DFT results

formula; space group; functional; result; experiment
stannite Cu2CdSnSe4; -; GGA-PBEsol; melting temperature 745.1 K; melting point = 1063 K
rhombohedral Rb2MgC2O6; #166; HSE; computed Eg^dir 6.234 eV; -